Calculated properties

HSE06 run on wurtzite GaN (P63mc), iron-beryllium pair (Fe(Ga)–Be(Ga)), charge -1, spin 5/2, about C1 symmetry, nucleus: Ga with 4 N at 1.94 to 1.96 Å, 3.24 Å from the atom with the most spin (remark: the isotropic part lacks core polarization) finished: ⁶⁹Ga isotropic hyperfine coupling = 6.59 MHz, dipolar hyperfine coupling T(⁶⁹Ga) (A∥ = A_iso + 2T) = 0.86 MHz